According to r2SCAN, Rh<sub>2</sub>PdGe<sub>2</sub> (space group P4/mbm, No. 127) has an interband ε2 (3 eV) of 9.3 and an interband ε2 (5 eV) of 9.9.
At the r2SCAN level, MnNiRhAl (space group F-43m, No. 216) shows a unscreened plasma energy of free electrons of 5.60 eV, a lowest plasmon of 16.51 eV, a plasmonic quality −ε1/ε2 at 633 nm of 0.09, a sunlight absorbed by an opaque piece of 44 %, a daylight through a 10 nm film of 33 % and a mean interband ε2 from 800 to 2500 nm of 16.